DFT results

[SevenNet-l3i5 (machine-learned potential)] RbHS (Cmcm), +2% biaxial strain in the (001) plane, other dimensions held: energy relative to the unstrained cell = 1.762 meV/atom, mean in-plane stress, positive in tension = 0.480 GPa
[r2SCAN+rVV10] Ge3O4 (P2_1/c), -0.75% [001] uniaxial strain: volume = 12.7 Å³/atom
[DFT-r2SCAN] Y2Pd4SnSi3 (Amm2): density = 7.353 g/cm³, mean distance to the nearest neighbour = 2.567 Å, lattice constant a = 6.111 Å, lattice constant b = 5.955 Å, lattice constant c = 10.01 Å, mean distance from the Pd site to its 6 nearest neighbours = 2.617 Å
[DFT-HSE06] Sc4Mo2AsTe (Cmmm): density of states within about 0.2 eV of the Fermi level = 1.014 states/eV per atom
[DD-r2SCANH] cubic Cs2NaAlF6 (Fm-3m), +2% biaxial strain in the (001) plane, other dimensions held: theoretical band gap = 12.26 eV
[DFT-PBEsol] TiSi4C5 (I-4m2) (remark: doubtful): hole mass (harmonic mean over directions) = 0.620 m_e
[rVV10] C2H3AgClN (P2_1/m): theoretical smallest direct gap = 3.154 eV
[MACE-MPA-0 (machine-learned potential)] Mg3Zn2O5 (C2/m), under biaxial strain of +1.5% in the (010) plane: volume = 10.1 Å³/atom
[DFT-PBEsol] AgScGa (P6_3/mmc): density of states within about 0.2 eV of the Fermi level = 0.642 states/eV per atom
[DFT-PBEsol] Rh2AgZn3 (Cmmm): density of states within about 0.2 eV of the Fermi level = 0.163 states/eV per atom, shear modulus (Hill average) = 72.56 GPa, Young's modulus (Hill average) = 190.6 GPa, Poisson's ratio (Hill average) = 0.313, longitudinal speed of sound in a polycrystal = 5.087 km/s, transverse speed of sound in a polycrystal = 2.652 km/s
[DFT-PBEsol] CdHgZn2S4 (I-42m): volume = 21.9 Å³/atom
[optB86b-vdW] Sr2Pt2GaGe (P4mm): volume = 23.8 Å³/atom
[DFT-PBEsol] Rb2NaZnF6 (Fm-3m), keeping the K2NaZnF6 lattice: lowest optical phonon at the zone centre (negative if imaginary) = 90.31 cm⁻¹
[r2SCAN+D3(BJ)] InS (P-6m2), keeping the InSe lattice: mean distance to the nearest neighbour = 2.565 Å, mean distance from the S site to its 3 nearest neighbours = 2.565 Å
[DFT-PBEsol] Ge3Si11 (I-4m2): elastic constant C13 = 58.20 GPa, elastic constant C33 = 147.8 GPa, elastic constant C44 = 71.54 GPa, Poisson's ratio (Hill average) = 0.225, Vickers hardness (empirical estimate) = 8.996 GPa, longitudinal speed of sound in a polycrystal = 7.429 km/s
[DFT-r2SCAN] TaTiMo10 (P-1) (remark: without LO-TO splitting): highest zone-center phonon = 287 cm-1